Computed values

PBEsol on r2SCAN+rVV10 geometries gives Ba/Hf co-doped SrTiO3 perovskite (1 Ba replacing Sr and 1 Hf replacing Ti per 8 f.u.) (one quasi-random cell, stress-free, space group R3, pseudocubic axes a ≤ b ≤ c) (remark: not checked against measurements) an average titanium Born charge along a of 6.63 e, an average Born dynamical charge of Ti along b of 6.63 e, a mean Z*_cc(Ti) of 6.63 e, an average hafnium Born charge along a of 6.52 e, an average Born dynamical charge of Hf along b of 6.52 e and a mean Z*_cc(Hf) of 6.52 e.

PBEsol on r2SCAN+rVV10 geometries gives anatase TiO2 co-doped with 1 Sb on Ti and 1 N on O sites per 16 formula units (lowest arrangement found, stress-free, space group Pm, the ideal anatase cell's axes a ≤ b) (remark: not checked against measurements) an average titanium Born charge along a of 6.35 e, an average Born dynamical charge of Ti along b of 6.38 e, a mean Z*_cc(Ti) of 5.66 e, an average antimony Born charge along a of 5.70 e, an average Born dynamical charge of Sb along b of 5.81 e and a mean Z*_cc(Sb) of 5.25 e.

PBEsol on r2SCAN+rVV10 geometries gives perovskite SrTiO3 with 2 Pb for Sr in 8 formula units (one quasi-random cell, stress-free, space group Pm, pseudocubic axes a ≤ b ≤ c) (remark: not checked against measurements) an average titanium Born charge along a of 7.06 e, an average Born dynamical charge of Ti along b of 6.84 e, a mean Z*_cc(Ti) of 6.48 e, an average oxygen Born charge along a of -3.29 e, an average Born dynamical charge of O along b of -3.23 e and a mean Z*_cc(O) of -3.12 e.

PBEsol on r2SCAN+rVV10 geometries predicts that Ba-substituted Ruddlesden-Popper Sr5Ti4O13 (4 Ba on Sr sites per 2 f.u.) (lowest arrangement found, stress-free, space group Fmm2, the ideal Ruddlesden-Popper cell's axes a ≤ b) (remark: not checked against measurements) has an average titanium Born charge along a of 6.89 e, an average Born dynamical charge of Ti along b of 6.89 e, a mean Z*_cc(Ti) of 6.29 e, an average oxygen Born charge along a of -3.11 e, an average Born dynamical charge of O along b of -3.11 e and a mean Z*_cc(O) of -2.99 e.

PBEsol on r2SCAN+rVV10 geometries predicts that La/Al co-doped BaTiO3 perovskite (1 La replacing Ba and 1 Al replacing Ti per 8 f.u.) (one quasi-random cell, stress-free, space group R3m, pseudocubic axes a ≤ b ≤ c) (remark: not checked against measurements) has an average titanium Born charge along a of 6.43 e, an average Born dynamical charge of Ti along b of 6.43 e, a mean Z*_cc(Ti) of 6.43 e, an average aluminum Born charge along a of 4.04 e, an average Born dynamical charge of Al along b of 4.04 e and a mean Z*_cc(Al) of 4.04 e.

PBEsol on r2SCAN+rVV10 geometries predicts that Na/Nb co-doped SrTiO3 perovskite (2 Na replacing Sr and 2 Nb replacing Ti per 8 f.u.) (one quasi-random cell, stress-free, space group P1, pseudocubic axes a ≤ b ≤ c) (remark: not checked against measurements; functionals give different space groups) has an average titanium Born charge along a of 7.06 e, an average Born dynamical charge of Ti along b of 6.60 e, a mean Z*_cc(Ti) of 6.94 e, an average niobium Born charge along a of 8.17 e, an average Born dynamical charge of Nb along b of 8.06 e and a mean Z*_cc(Nb) of 8.15 e.